First-principles data

Within PBEsol+D3, a (100)-oriented surface of perovskite BiInO3 in No. 33 (11.9 Å film) is found to have an electron affinity of 3.67 eV.

Within MGGAC, a (010)-oriented surface of orthorhombic LiAlSe2 in No. 33 (8.3 Å film) is found to have an electron affinity of 2.85 eV.